Within hybrid DFT (HSE06), CoUP2 (I4/mmm, no. 139) is found to have a theoretical Eg of 0.0 eV.
Within DFT (r2SCAN), Pd3Rh (C2/m, no. 12) is found to have a density of states within about 0.2 eV of the Fermi energy of 1.942 states/eV per atom, an avg. Fermi velocity vF of 2.454 10⁵ m/s and a relative energy E_rel (reference: Pmmn structure) of -53.46 meV/atom.
Within hybrid DFT (HSE06), SnGeO4 (I-4, no. 82) is found to have a C33 of 31.81 GPa, a C44 of 11.93 GPa, a polycrystalline longitudinal elastic wave velocity vl of 3.217 km/s, a polycrystalline shear wave velocity of 1.852 km/s and a Debye temperature from elastic constants of 227.2 K.
Within DFT (PBEsol), Cd2GeSe4 (Aem2) (remark: doubtful: it relaxed to a cell whose proportions differ from the given one's by over 8%) is found to have an average volume per atom of 26 A^3/atom.
Within DFT (r2SCAN), Sc3YSb3Te (Immm, no. 71) (Immm order with 50% unlike pairs) is found to have a ΔHf of -1.2 eV/atom.
C6H6Br2N2O (P-1, no. 2) was studied in rVV10, where its average volume per atom equals 12 A^3/atom.
Within r2SCAN0, BiAgSrBa (F-43m, no. 216) (+1% biaxial strain in the (111) plane) is found to have an average volume per atom of 35 A^3/atom.
Within MS1, YBrClI (P-1, no. 2) (remark: doubtful: it includes the strain energy of another functional's geometry) is found to have a ΔHf of -2.0 eV/atom.